DFT results

At the r2SCAN level, MnPd2Al6 (I4/mmm) (remark: the magnetic order is undecided) shows a largest atom-resolved magnetic moment of 3.08 μB, a magnetization of 0.00 T, an absolute DOS spin polarization at EF of 0.00 % and an energy of the lowest non-ferromagnetic order relative to the ferromagnetic state of -1 meV per magnetic atom. At the r2SCAN level, CrTc2W (Fm-3m, No. 225) shows a modulus of rigidity (G) of 124 GPa and an elastic modulus (E) of 324 GPa. At the r2SCAN with independent particles and HSE06's gap, at long wavelengths level, FNbO3Sn (P21/c, No. 14) (gap: HSE06, wavelength: 589, thickness: 500) shows a long-wavelength refractive index (IPA) of 2.22 and a static birefringence Δn (IPA) of 0.137. At the r2SCAN level, IrMn3 (Cmcm, No. 63) shows a bulk modulus of 139 GPa. According to r2SCAN, Ti5Si2O (Immm) has a ΔEf of -1.05 eV/atom. At the r2SCAN level, BaBe5P4 (I-4m2) shows a density of 3.27 g/cm³ and an E_coh per atom of 4.04 eV/atom. According to r2SCAN, the (100) antiperovskite manganese copper nitride surface has a surface energy σ of 1.56 J/m². At the r2SCAN level, 6R-calcium digermanide (R-3m, No. 166) shows an average volume per atom of 23.4 Å3/atom. At the PBEsol level, As2C3Hf4V (P-3m1, No. 164) (remark: the magnetic order is undecided) shows a largest atom-resolved magnetic moment of 0.27 μB, a magnetization of 0.00 T, an absolute DOS spin polarization at EF of 0.00 % and an energy of the lowest non-ferromagnetic order relative to the ferromagnetic state of -1 meV per magnetic atom. At the r2SCAN level, Ga2HfO5 (Cc, No. 9) shows an average volume per atom of 10.4 Å3/atom. At the the learned potential PET-MAD, at its own relaxed structure and not DFT's level, GaO (Pbca) shows a MLIP-relaxed volume of 14.32 Å3/atom, an E_f (MLIP energies, MLIP-relaxed geometries) of -1.745 eV/atom and a ΔE_MLIP vs. competing phases (all phases MLIP-relaxed) of -2 meV/atom. At the r2SCAN+rVV10 level, the (100) surface of LaTh2Sb3Te (Cc) shows a surface energy σ of 1.00 J/m².